Computed values

| Crystal | Case | Method | Remark | Shortest bond from adsorbate O to surface Pd [Å] |
|---|---|---|---|---|
| adsorbed H2O2 on bare Pd(111) | coverage 0.95 per nm², intact | vdW-DF2 | at best metastable, as a reacted form is lower in r2SCAN+rVV10 | 2.44 |